DFT results

formula & space group & functional & result \\
\hline
monoclinic AsGa2In2P2Sb & P2 & MACE-MPA-0 (machine-learned potential) & E_form -0.23 eV/atom \\
tetragonal AsBaBe2P & I4mm & r2SCAN & mean atomic volume 19.0 Å3/atom \\